First-principles data

Formula; System; Functional; Remark; Nuclear quadrupole coupling constant C_Q of ¹⁷O [MHz]
amorphous indium gallium zinc oxide with an atomic ratio of In:Ga:Zn = 2:3:1; O atom (bonded to 1 In, 1 Ga and 1 Zn at 1.83 to 2.09 Å), defect-free, quenched sample 7; r2SCAN with semicore states; "such values missed their lab check; a learned potential made the glass"; 5.86
amorphous gallium-zinc oxide (1:5 Ga:Zn); "O atom (bonded to 1 Ga and 2 Zn; 2.98 Å from the defect) (the lower in coupling of 2 such) at interstitial H (charge -1; as H on metal; nearest metals Zn at 1.7 Å, Zn at 1.8 Å, Zn at 2.8 Å, Zn at 3.3 Å and Zn at 3.4 Å)"; LAK on r2SCAN geometries; "such values missed their lab check; a learned potential made the glass; usually not the lowest form at this charge"; 4.25